Calculated properties

GGA-PBEsol run on Co2NiCu2 (R-3m), (10-11) surface, 6.4 Å film finished: calculated bandgap energy = 0.0 eV
GGA-PBEsol run on tetragonal Ti₅Pd₃ (P4/mmm), (1 1 0)-oriented surface, 4.1 Å thick layer finished: calculated bandgap energy = 0.0 eV